{"compound": "CuPd₅Se₈", "space_group": "I4̄m2, tetragonal", "system": "neutral Se vacancy (V_Se) (next to 1 Cu and 3 Pd), 28-site supercell, all Δμ = 0 relative to the elemental phases", "method": "BEEF-vdW", "remark": "doubtful: it includes the strain energy of another functional's geometry", "defect formation enthalpy ΔHf [eV]": 0.9}